Computed values

formula & space group & system & method & remark & result \\
\hline
HgZn6S5Se2 & Cm & As substituting for S (site 1 of 5), 1 in 15 & r²SCAN & doubtful & net spin moment of the cell 0.250 μB; largest spin moment on one atom 0.080 μB \\
TiTaIr$_2$ & P4/mmm, tetragonal & - & r2SCAN+D3(BJ) & - & density of states within about 0.4 eV of the Fermi level 0.513 states/eV per atom \\
MoCo$_2$ & - & film, in (001) orientation,, about 8 Å thick ({0001} on the underlying hexagonal axes), with Ni for the outermost Co & HSE06 & - & density of states within about 0.2 eV of the Fermi level 0.384 states/eV per atom; spin polarisation near the Fermi level -9.92 %; largest spin moment on one atom 1.756 μB \\
Lu$_2$Ge$_2$O$_7$ & C2/m, monoclinic & substitutional sulfur on the oxygen site (site 3 of 3), 1 in 21 & PBEsol & - & substitution energy 3.00 eV \\
CaNiIn$_2$ (001) & Cmcm, orthorhombic & 3.8 Å film & HSEsol & - & computed band gap 0.00 eV \\
NiAu$_2$Sn$_4$ (001) & C2/m, monoclinic & 5.8 Å film & r²SCAN & - & computed band gap 0.00 eV \\
Rh2AuIn & P4/mmm & neutral Au vacancy, 32-atom cell & r²SCAN & - & mean outward shift of the defect site's first shell of neighbours -0.047 Å; largest shift of a host atom 0.047 Å \\
Ti$_2$Ge & P31m, trigonal & - & LDA & - & density of states within about 0.4 eV of the Fermi level 0.770 states/eV per atom \\
Ta$_5$W$_2$ (0001) & R-3m, rhombohedral & 19.5 Å film & HISS & doubtful: it includes the strain energy of another functional's geometry & surface energy 3.84 J/m² \\
Cu$_4$Zn$_2$SnGeSe$_8$ & C2, monoclinic & - & PBEsol+D3(BJ) & doubtful: it includes the strain energy of another functional's geometry & energy of mixing from Cu2ZnSnSe4 and Cu2ZnGeSe4 in the I-4 structure 2.972 meV/atom \\
TiVGe & P4/nmm & (101) surface, 9.5 Å film & r²SCAN & - & mean distance to the nearest neighbour 2.504 Å; distance between the film's outermost nuclei 8.218 Å; shortest distance between two atoms 2.442 Å \\
MnRhPt6 & I4/mmm & Ag substituting for Rh, 1 in 4 & OFR2 & doubtful: the smearing may have much effect on the result & spin polarisation near the Fermi level -0.62 %; net spin moment of the cell 1.071 μB \\
SrAuIn & Pnma & (100) surface, 15.3 Å film & HSE06 & - & density of states within about 0.2 eV of the Fermi level 0.484 states/eV per atom \\
V & Im-3m, cubic & titanium substitutional, 1 in 32 & r²SCAN & - & density of states within about 0.4 eV of the Fermi level 1.595 states/eV per atom \\
Ti$_2$V$_6$C$_4$AsP$_3$ & Cm, monoclinic & - & r²SCAN & - & mean distance from P to its 6 nearest neighbours 2.458 Å; mean distance from As to its 6 nearest neighbours 2.491 Å \\
Sr2Al2O5 & Ima2 & - & HSE06 & - & computed band gap 4.66 eV \\